Computed values

Crystal  Space group  Case  Functional  Remark  Result
Mn2CaSb2(11-20) slab  P-3m1  4.2 Å film  DFT (LDA)  not the ground state  DOS near E_F (about ±0.2 eV) 0.849 states/eV per atom; spin polarisation in the vicinity of the Fermi level -33.57 %; largest local magnetic moment (spin contribution) 3.682 μ_B
Sn2Ag3Ni3  Pmm2  neutral Ni on the Sn site (site 2 of 2), 32-atom cell, from the pure elements  DFT (LDA)  doubtful: it includes the strain energy of another functional's geometry  defect formation enthalpy ΔH_f 1.60 eV
PtTi6Ge2(10-10) slab  P-62m  6.2 Å film  r²SCAN+SOC  doubtful: it includes the strain energy of another functional's geometry  specific surface energy 2.20 J m⁻²
Al6Ni3PtCo2(100) slab  P2/m  6.1 Å film  AM05  -  theoretical VBM–CBM gap 0.00 eV
Ni3Al  P63/mmc  (0001) surface, 8.1 Å film  DFT-HSE06  doubtful: the cells may be in different spin or electronic states, so their differences needn't come from the stated change  magnetic moment per atom 0.40 Bohr magnetons per atom
SnRuVTi  F-43m  -  PBEsol+DMFT  -  largest long-lived d-shell local moment in the paramagnetic state 2.553 μ_B; largest instantaneous d-shell magnetic moment 2.920 μ_B
Al6Cu7(10-11) slab  R-3m  4.1 Å film  DFT-HSE06  doubtful: it includes the strain energy of another functional's geometry  specific surface energy 1.27 J m⁻²
Ga3ZnZr2  R-3m  neutral interstitial O atom, 24-atom cell, from the pure elements  DFT (LDA)  doubtful: it includes the strain energy of another functional's geometry  defect formation enthalpy ΔH_f -2.49 eV
Bi3Ga2AlCs3H3  R3  -  GW (G0W0 from HSE06)  -  theoretical VBM–CBM gap 0.75 eV
Li2PbGeSe4  I-42m  -  SevenNet-l3i5 (machine-learned potential)  -  V/N 24.8 Å³ per atom
InGa2As3  C2  (100) surface, 18.4 Å film  DFT-HSE06  -  specific surface energy 0.60 J m⁻²
Al7GaAs8  Pmm2  -  SevenNet-l3i5 (machine-learned potential)  -  V/N 23.6 Å³ per atom
Ga2Mg(110) slab  I4/mmm  6.4 Å film  DFT-PBEsol  doubtful  work function 3.95 eV
InSbGeTe4  R3m  sheet, 1 layer  rev-vdW-DF2  doubtful  valence band maximum below the vacuum level 4.99 eV
monoclinic Y2O3  C2/m  Cd substituting for Y (site 1 of 3), 1 in 18  DFT (LDA)  doubtful: it includes the strain energy of another functional's geometry  energy of substitution 8.39 eV
Mn  P63/mmc  neutral Mn vacancy (site 2 of 2), 36-atom cell, from the pure elements  PET-OMAD-S (machine-learned potential)  -  defect formation enthalpy ΔH_f 2.66 eV
Ni2CoTa(100) slab  I-4m2  9.1 Å film  DFT-HSE06  doubtful: it includes the strain energy of another functional's geometry  specific surface energy 3.02 J m⁻²
Al3Rh2Ir  P4/mmm  -  DFT-r2SCAN  -  DOS near E_F (about ±0.4 eV) 0.280 states/eV per atom
CrCuSrAs2(100) slab  I-4m2  8.0 Å film  DFT-HSE06  -  theoretical VBM–CBM gap 0.00 eV
SnTa2O6(010) slab  C2/m  5.8 Å film  HISS  doubtful: it includes the strain energy of another functional's geometry  specific surface energy 0.86 J m⁻²
Pb5S3Te2  R-3m  -  rSCAN  doubtful: it includes the strain energy of another functional's geometry  ΔE_f -0.59 eV atom⁻¹
Pd4P(001) slab  I41/a  11.1 Å film  mBEEF  -  DOS near E_F (about ±0.2 eV) 0.439 states/eV per atom
PtAl4Si  P4/mmm  Cu substituting for Si, 1 in 4  DFT-r2SCAN  -  DOS near E_F (about ±0.4 eV) 0.240 states/eV per atom
GaTaO4  Pbcn  -  DFT-r2SCAN  -  hole conductivity effective mass (directional harmonic mean) 1.680 m_0
Al7Zn4Y3  C2/m  Mg substituting for Zn (9-fold site), 1 in 12  DFT-HSE06  -  DOS near E_F (about ±0.4 eV) 0.298 states/eV per atom
Fe4Ir3Ni  C2/m  -  DFT-HSE06  not the ground state  DOS near E_F (about ±0.4 eV) 0.421 states/eV per atom; spin polarisation in the vicinity of the Fermi level -32.77 %; largest local magnetic moment (spin contribution) 3.401 μ_B
Fe3Si4(010) slab  C2/m  7.2 Å film  SevenNet-l3i5 (machine-learned potential)  -  specific surface energy 2.10 J m⁻²
HgCd4S4Te(010) slab  Cm  4.2 Å film  DFT-HSE06  -  specific surface energy 0.24 J m⁻²
CdBiSb  P3m1  (11-20) surface, 12.8 Å film  MS-PBEl  doubtful: it includes the strain energy of another functional's geometry  specific surface energy 0.37 J m⁻²
CoC4N2H4Cl2  Cmmm  2D sheet, 3 layers  EV93  -  magnetic moment per atom 0.23 Bohr magnetons per atom
In8Se7S  P3m1  neutral S on the Se site (site 5 of 7), 48-atom cell, from the pure elements  rVV10  -  defect formation enthalpy ΔH_f -0.26 eV
AgMgCl3  R-3  -  HISS  -  theoretical VBM–CBM gap 5.34 eV